InGaZnO4 in the amorphous state, Ga atom (bonded to 4 O; 3.64 Å from the defect) at an O vacancy (charge 0; the missing O was bonded to 1 In and 3 Ga; nearest metals Ga at 1.8 Å, Ga at 2.3 Å, Ga at 2.3 Å, In at 2.4 Å and Ga at 3.6 Å) / HSE06 on r²SCAN geometries (remark: such values missed their lab check; a learned potential made the glass; it may ionize in a larger cell) / quadrupole coupling C_Q of ⁷¹Ga: 20.7 MHz